Calculated properties

We ran HSE06 on r2SCAN geometries on an O atom (bonded to 1 In and 2 Ga; 3.09 Å from the defect) at an O vacancy holding one H (charge +1; as H on metal; the missing O was bonded to 3 In and 1 Ga; nearest metals In at 2.1 Å, In at 2.2 Å, Ga at 2.3 Å, In at 2.3 Å and Ga at 3.3 Å) in amorphous form of InGaZnO4 (remark: such values missed their lab check; a learned potential made the glass) and found that its quadrupole coupling C_Q of ¹⁷O is 3.19 MHz.